Computed values

Co14Cu (P42/mnm, #136)
functional: DFT (r2SCAN)
mass per unit volume: 8.99 g/cm^3
formation energy with respect to competing phases: 89 meV/atom
E_coh: 4.58 eV/atom
DOS at E_F: 0.93 per eV per atom

YSe2 (C2/m, #12)
functional: DFT (r2SCAN)
mass per unit volume: 5.14 g/cm^3
formation energy with respect to competing phases: 26 meV/atom
E_coh: 4.87 eV/atom

Cu2InGaSe4 (I-42m)
functional: DFT (r2SCAN)
mass per unit volume: 5.64 g/cm^3
formation energy with respect to competing phases: 4 meV/atom
E_coh: 3.46 eV/atom

Fe4Ag (Fmmm, #69)
functional: DFT (r2SCAN)
mass per unit volume: 8.42 g/cm^3
formation energy with respect to competing phases: 164 meV/atom
E_coh: 4.14 eV/atom
DOS at E_F: 0.56 per eV per atom

In11CrMo12O48 (Cmmm)
functional: r²SCAN+U
mass per unit volume: 6.26 g/cm^3
formation energy with respect to competing phases: 11 meV/atom

BaVN2 (Cmce, #64)
functional: DFT (r2SCAN)
mass per unit volume: 5.43 g/cm^3
formation energy with respect to competing phases: 25 meV/atom
E_coh: 5.36 eV/atom

Ag(AsF6)F (Pnma, #62)
functional: r²SCAN+rVV10
mass per unit volume: 4.12 g/cm^3
formation energy with respect to competing phases: -8 meV/atom
E_coh: 3.38 eV/atom

P (C2/m, #12)
functional: r²SCAN+rVV10
mass per unit volume: 1.99 g/cm^3
formation energy with respect to competing phases: 171 meV/atom
E_coh: 3.38 eV/atom
lab value: P (white (cubic), I-43m): density 1.82 g/cm³; P (white, I-43m): cohesive energy 75 kcal/mol (atomisation enthalpy at 300 K)